Simulation summary

Crystal; Space group; System; Functional; Remark; Result
4H-silicon carbide; No. 186; (O_i–B_Si) defect complex, 4H polytype, charge -1, Cs symmetry, local vibrational mode: the 3rd highest of 5; r2SCAN; may lie within the host's longitudinal optical band; "¹¹B→¹⁰B isotope shift of the harmonic frequency for the defect's B atom 17.3 cm-1; change in harmonic vibrational frequency upon ¹⁸O labeling of the ¹⁶O atom of the defect -2.9 cm-1; ¹²C→¹³C isotope shift of the harmonic frequency for one C atom 1.42 Å from the defect's O -8.8 cm-1"
zinc-blende InP; F-43m; Si on In's site next to a vacancy of P, charge +1, Cs symmetry, local vibrational mode: the 2nd highest of 5; r2SCAN; -; change in harmonic wavenumber when the defect's silicon-28 atom is replaced by silicon-30 -8.1 cm-1
magnesium oxide (MgO); -; (Ti_Mg–B_Mg) defect complex, charge +3, Cs symmetry, local vibrational mode: the 4th highest of 4; r2SCAN; its lab check passed, but had no case like this; ¹¹B→¹⁰B isotope shift of the harmonic frequency for the defect's B atom 21.9 cm-1
gallium nitride (GaN); -; (V_N–S_N) defect complex, charge +1, C1 symmetry, local vibrational mode: the 2nd highest of 3, in a phonon gap; r2SCAN; its lab check passed, but had no case like this; isotopic shift of the harmonic frequency on replacing the defect's ³²S with ³⁴S -8.7 cm-1
ZrSiO4; I41/amd; N on O's site next to P on Si's site, charge 0, Cs symmetry, local vibrational mode: the 2nd highest of 2, in a phonon gap; r2SCAN; "its lab check passed, but had no case like this; may lie within the host's longitudinal optical band"; harmonic ¹⁴N → ¹⁵N isotope shift for the defect N atom -5.0 cm-1
baddeleyite (zirconia); -; (N_O–Ga_Zr) defect complex, charge +3, at a 3-fold site of O, C1 symmetry, local vibrational mode: the highest of 2, mainly a stretch of O-N; r2SCAN; its lab check passed, but had no case like this; "harmonic ¹⁴N → ¹⁵N isotope shift for the defect N atom -23.0 cm-1; ¹⁶O → ¹⁸O isotope shift of the harmonic frequency for an O atom 1.30 Å from the defect N atom -26.8 cm-1"
gallium arsenide (GaAs); -; N_i center, charge +1, Cs symmetry, local vibrational mode: the highest of 3, mainly a stretch of Ga-N; r2SCAN; the structure may be metastable in r2SCAN; harmonic ¹⁴N → ¹⁵N isotope shift for the defect N atom -20.8 cm-1
zinc oxide (ZnO); -; (Si_Zn–Li_Zn) defect complex, charge +1, Cs symmetry, local vibrational mode: the 4th highest of 8 found about its light atoms, mostly of atoms other than the defect's Si and Li; r2SCAN; "its lab check passed, but had no case like this; further local modes may be missing"; change in harmonic wavenumber when the defect's silicon-28 atom is replaced by silicon-30 -0.7 cm-1
polar orthorhombic hafnium oxide; No. 29; (N_O–Mg_Hf) defect complex, charge +3, at a 3-fold site of O, C1 symmetry, local vibrational mode: the 2nd highest of 3, an asymmetric O-N-O stretch; r2SCAN; its lab check passed, but had no case like this; harmonic ¹⁴N → ¹⁵N isotope shift for the defect N atom -26.0 cm-1
sphalerite (zinc sulfide); -; (H_i–Al_Zn) defect complex, charge 0, C3v symmetry, local vibrational mode: the highest of 5, mainly a stretch of Al-H; r2SCAN; -; "deuterium isotopic shift Δν in the harmonic approximation (D substituted for the defect H) -472.1 cm-1; harmonic isotopic frequency ratio ω_H/ω_D (D substituted for the H atom of the defect) 1.396"
germanium (Ge); -; (O_i–P_Ge) defect complex, at the measured lattice, charge +1, Cs symmetry, local vibrational mode: the 2nd highest of 4; r2SCAN; -; change in harmonic vibrational frequency upon ¹⁸O labeling of the ¹⁶O atom of the defect -8.4 cm-1
α-quartz germanium dioxide; -; (H_i–V_Ge) defect complex, charge -1, C1 symmetry, local vibrational mode: the 4th highest of 5, in a phonon gap; r2SCAN; its lab check passed, but had no case like this; "change in harmonic vibrational frequency upon ¹⁸O labeling of the ¹⁶O atom of the defect -21.0 cm-1; Δω_harm (¹⁶O → ¹⁸O, one O at 1.47 Å from the defect O) -6.5 cm-1"
aluminum arsenide (AlAs); -; (H_i–C_As) defect complex, charge -2, C2v symmetry, local vibrational mode: the 2nd highest of 14; r2SCAN; -; "deuterium isotopic shift Δν in the harmonic approximation (D substituted for the defect H) -341.2 cm-1; harmonic isotopic frequency ratio ω_H/ω_D (D substituted for the H atom of the defect) 1.381; ¹²C→¹³C isotope shift of the harmonic frequency for the defect's C atom -1.1 cm-1"
cadmium telluride (CdTe); -; (H_i–V_Te) defect complex, charge -1, C2v symmetry, local vibrational mode: the 2nd highest of 3, a bend or wag of H across its bonds to Cd and Cd; r2SCAN; the cell may be too small; "deuterium isotopic shift Δν in the harmonic approximation (D substituted for the defect H) -166.3 cm-1; harmonic isotopic frequency ratio ω_H/ω_D (D substituted for the H atom of the defect) 1.409"
zinc-blende GaSb; F-43m; Si on Sb's site, charge -1, Td symmetry, local vibrational mode: the only one, 3-fold degenerate; r2SCAN; -; change in harmonic wavenumber when the defect's silicon-28 atom is replaced by silicon-30 -9.5 cm-1
wurtzite AlN; P63mc; B on Al's site next to interstitial N, charge +2, Cs symmetry, local vibrational mode: the highest of 5, shared by the defect's N and B; r2SCAN; -; "¹¹B→¹⁰B isotope shift of the harmonic frequency for the defect's B atom 25.7 cm-1; harmonic ¹⁴N → ¹⁵N isotope shift for the defect N atom -24.4 cm-1"